crystal; space group; method; remark; E_mix (ref. Zn2As2O7 and Cd2As2O7, both P-1) [meV per atom]
triclinic ordered Zn0.5Cd1.5As2O7; P1; DFT (LDA); doubtful: it includes the strain energy of another functional's geometry; -5.847